Computed values

* wurtzite Ga0.75Sc0.25N with Lu on 2.08% of the cation sites, stress-free, one quasi-random Ga35Sc12LuN48 cell: DFT-LDA (remark: not checked against measurements) a-axis lattice parameter 3.249 Å, c 5.155 Å
* polar o-Hf0.5Zr0.5O2 with 6.25% of the cations replaced by Mg and 3.12% of the O sites left vacant as compensation, fully relaxed, single Hf15Zr15Mg2O62 SQS: DFT (PBEsol) (remark: not checked against measurements) a-axis lattice parameter 5.214 Å, b 5.040 Å, c 5.072 Å